We ran DFT-r2SCAN on CaAu2Be2 in I4/mmm and found that its formation energy is -0.33 eV/atom.

We ran DFT-PBE on CoBe4B in F-43m and found that its formation energy is 0.06 eV/atom.

We ran DFT-r2SCAN on BaPbNi2O6 in P312 and found that its formation energy is -1.44 eV/atom.

When rocksalt CdTe in Fm-3m is calculated with DFT-PBE, the formation energy is -0.28 eV/atom. When CdTe (ZnS type, F-43m) is measured, the formation enthalpy is -24.33 kcal/mol (298 K).

We ran r2SCAN+rVV10 on Cs2PbCdF6 in Fm-3m and found that its formation energy is -2.76 eV/atom.

When CdFeO3 in R-3 is calculated with DFT-r2SCAN, the formation energy is -1.32 eV/atom.

When Ca2MnCo2Ge5 in Ibam is calculated with DFT-r2SCAN, the formation energy is -0.37 eV/atom.

We ran r2SCAN+rVV10 on NbCl in P63/m and found that its formation energy is -0.85 eV/atom.

We ran r2SCAN+rVV10 on CoAsP2 in Immm and found that its formation energy is -0.41 eV/atom.

When Pd3S in Cmcm is calculated with DFT-r2SCAN, the formation energy is -0.27 eV/atom.

When KFeIr2O8 in P2/c is calculated with r2SCAN+U, the formation energy is -1.13 eV/atom.

When Pt3Pb2Se2 in R-3m is calculated with DFT-r2SCAN, the formation energy is -0.35 eV/atom.

We ran DFT-HSE06 on CaSiF6 in R-3 and found that its formation energy is -3.67 eV/atom. Measurements on CaSiF6 (tetragonal) find a formation enthalpy of -2824 kJ/mol, or -3.659 eV/atom (298.15 K).

When Th(CO3)2 in C2/c is calculated with r2SCAN+rVV10, the formation energy is -2.32 eV/atom.

We ran DFT-r2SCAN on HfNi2Be2 in I4/mmm and found that its formation energy is -0.28 eV/atom.

When CsCuCl5 in C2/c is calculated with DFT-PBE, the formation energy is -0.83 eV/atom.

When CdIn4I6 in P4/mnc is calculated with r2SCAN+rVV10, the formation energy is -0.57 eV/atom.

When KCr2F6 in P212121 is calculated with r2SCAN+U, the formation energy is -2.92 eV/atom.

When Ag3F8 in P-1 is calculated with r2SCANh, the formation energy is -1.19 eV/atom.

We ran r2SCAN+rVV10 on O3-KCrO2 and found that its formation energy is -2.21 eV/atom.

When GdZnPO in R-3m is calculated with DFT-r2SCAN, the formation energy is -2.05 eV/atom.

When Cs2NiHgH6 in Fm-3m is calculated with r2SCAN+rVV10, the formation energy is -0.24 eV/atom.

We ran DFT-r2SCAN on Na3MoS3 in C2/m and found that its formation energy is -1.05 eV/atom.

We ran DFT-r2SCAN on TaMoC in P21/c and found that its formation energy is -0.41 eV/atom.